{"compound": "Mg8Pd2Sn", "space_group": "Imm2", "method": "DFT (r2SCAN)", "resistivity × MFP, worst axis [×10⁻¹⁶ Ω m²]": 20.5}
{"compound": "Na2MnCrTe4", "space_group": "P2/m", "method": "r2SCAN+rVV10", "electronic density of states at the Fermi level N(EF) [per eV per atom]": 0.27}
{"compound": "Pt2AgB2", "space_group": "I4/mmm", "method": "DFT (r2SCAN)", "bulk modulus B0 [GPa]": 164}
{"compound": "Sn4GeTe5", "space_group": "I4", "method": "r2SCAN with spin–orbit coupling", "VB spin splitting [meV]": 130, "valence-band spin-splitting coefficient α [eV Å]": 3.1, "conduction-electron spin splitting [meV]": 320, "spin-splitting coefficient αCB [eV Å]": 5.8}
{"compound": "NaSb3O4Cl2", "space_group": "Amm2", "method": "r2SCAN with spin–orbit coupling", "VB spin splitting [meV]": 3, "conduction-electron spin splitting [meV]": 47, "spin-splitting coefficient αCB [eV Å]": 0.64}
{"compound": "SrAg7F12", "space_group": "Cm", "method": "DFT (r2SCAN)", "number of electrons in occupied 4d states per Ag atom": 9.7, "EF-referenced center of mass of the occupied Ag 4d partial DOS [eV]": -1.98, "number of electrons in occupied 2p states per F atom": 5.7, "EF-referenced center of mass of the occupied F 2p partial DOS [eV]": -3.98}
{"compound": "C10H8N4O2", "space_group": "P21/c", "method": "r2SCAN+rVV10 shifted to the HSE06 gap", "index of refraction at 589 nm along a principal axis tilted 51° from a": 1.52, "refractive index n along [010] at λ = 589 nm": 2.65, "refractive index (589 nm, 34° from c)": 3.06}
{"compound": "LaZn3Ti4O12", "space_group": "Im-3", "method": "r2SCAN+U", "plasma energy [eV]": 1.52, "root mean square (RMS) electron velocity on the Fermi surface [×10⁵ m/s]": 2.59, "bulk resistivity × electron mean free path [×10⁻¹⁶ Ω m²]": 56.0, "transport spin polarization [%]": 100}